{"formula": "the reaction Ti(CH3)* → Ti* + CH3* on Si-terminated C49-TiSi2(021) (axes a < c < b)", "xc": "RPBE//rev-vdW-DF2", "remark": "this method puts whole depositions too far uphill", "reaction energy with each species adsorbed separately [eV]": -0.24}
{"formula": "α-cristobalite SiO2(101) with 4.9 single Si-OH groups per nm²", "case": "reaction O-Sn(NMe2)3* → O-SnH(NMe2)2* + MeN=CH2 (β-hydride elimination; following O-H* + Sn(NMe2)4 → O-Sn(NMe2)3* + HNMe2; the grafted Sn is bonded to one O of the surface), 1.63 nm² cell", "xc": "rev-vdW-DF2//r2SCAN+rVV10", "remark": "not checked against measurements; other bonds change too", "reaction energy with products at infinite separation [eV]": 1.27, "reaction energy, final state = products on the surface before desorption [eV]": 0.40, "energy of desorption of the gaseous product [eV]": 0.87}
{"formula": "reaction Mo((CH3)3CN)2(N(CH3)2)2* + O* → Mo(CH3C(CH2)(CH3)N)((CH3)3CN)(N(CH3)2)2* + OH* on Mo(321)", "xc": "r2SCAN+rVV10//rev-vdW-DF2", "remark": "this method puts whole depositions too far uphill", "reaction energy with each species adsorbed separately [eV]": -0.53}
{"formula": "ligand dissociation step on Ru(0001) (BH2OC(CF3)(CHC(CF3)(O))* → hfac* + BH2*)", "case": "hfac: hexafluoroacetylacetonate", "xc": "optB88-vdW//rev-vdW-DF2", "remark": "not checked against measurements", "reaction energy with each species adsorbed separately [eV]": 0.36}